With r2SCAN, we obtain for near-interfacial V_O defect with one S atom added, a-HfO2 on a-In2O3 (0.6 angstroms inside the In2O3 (amorphous) from interface 1) (remark: one site in one model; the glass itself may hold the carrier; includes a wider rearrangement of the stack; the same calculation in HSE06 missed its lab check) a transition level above valence band of amorphous In2O3 (+2/0) of 1.04 eV.